According to DFT (r2SCAN), rhombohedral Ti2S3 (No. 167) has a V/N of 18 Å3/atom.
At the BEEF-vdW level, orthorhombic In2AgAuNi2 (No. 38) shows a near-Fermi-level density of states (DOS, window half-width ≈ 0.2 eV) of 0.474 states/eV per atom.